[LDA] Li3PTeSe3 (Cm): electron effective mass = 0.80 m_0
[SCAN+rVV10] Be2Si2Bi3Sb (C2): electron effective mass = 0.15 m_0
[PBEsol] Lu6WS12 (lutetium tungsten sulfide) (R-3): electron effective mass = 0.63 m_0
[rVV10] SiAsS (P-1): electron effective mass = 0.49 m_0
[TASK] ordered Mg0.8Zn0.2O (I4/mmm): electron effective mass = 0.45 m_0
[PBEsol+D3] Mg3CdZn4S8 (P3m1): electron effective mass = 0.19 m_0
[TASK] ordered SrGe0.5Si0.5N2 (I-4) (remark: doubtful): electron effective mass = 1.54 m_0
[PBEsol] Au2ZnSiS4 (I-42m) (remark: doubtful: the gap is so narrow that the bands may be inverted): electron effective mass = 0.08 m_0
[r2SCAN] Ba1 C1 Cd1 F2 O3 (P63/m): electron effective mass = 0.52 m_0
[mBJ] Hg1 S3 Se3 Zn5 (P3m1): electron effective mass = 0.28 m_0
[PBEsol] Be1 Ca1 H1 Sb1 (P3m1): electron effective mass = 0.52 m_0
[HSE06] RaPtBr6 (radium platinum bromide) (R-3m) (remark: doubtful): electron effective mass = 0.42 m_0
[rVV10] Zr3S2Se4 (P3m1): electron effective mass = 0.54 m_0
[MVS] K2InTlI6 (potassium indium thallium iodide) (R3): electron effective mass = 0.58 m_0
[HSE06] CdZnGe2Sb4 (I-4) (remark: doubtful: the gap is so narrow that the bands may be inverted): electron effective mass = 0.02 m_0
[rVV10] ordered SiSbTe0.5Se2.5 (P1): electron effective mass = 0.12 m_0